HSE06 on r²SCAN geometries gives an O atom (bonded to 2 Ga and 1 Zn; 3.48 Å from the defect) at interstitial H (charge -1; as a hydroxyl; nearest metals Zn at 2.3 Å, In at 2.6 Å, In at 2.7 Å, In at 2.8 Å and Ga at 2.9 Å) in InGaZnO₄ in a low-density amorphous state at 4.75 g/cm³ (remark: such values missed their lab check; a learned potential made the glass; metals trap two of the electrons, and in HSE06 such forms are almost never as stable as charge +1; includes a lasting rearrangement of the glass; the sign means little, as η is near 1) a quadrupole coupling C_Q of ¹⁷O of -5.39 MHz.

HSE06 ΔSCF on r²SCAN geometries gives Al on In's site in bixbyite In2O3 (Ia-3) (charge 0, on the In site with 6 O at 2.18 Å, atom: In with 6 O at 2.17 to 2.20 Å, 5.1 Å from the defect) (remark: such values missed their lab check, which had only other elements) a core-level In 3d binding-energy shift (relative to the same site in the perfect crystal) of 0.04 eV and a core-level In 3d binding-energy shift (relative to the mean over In's sites in the perfect crystal) of 0.00 eV.

r²SCAN-D4//ωB97X-D3(BJ) predicts that the gas-phase dissociation MoCpH(CO)3 → MoCp(CO)3 + H (remark: not checked against measurements) has a bond dissociation energy at 0 K of 2.79 eV.

B2GP-PLYP-D3(BJ)//ωB97X-D3(BJ) predicts that the gas-phase dissociation ZrF2(NH2) → ZrF2 + NH2 (remark: not checked against measurements; a ground state's spin is unsure) has a bond dissociation energy at 0 K of 4.63 eV.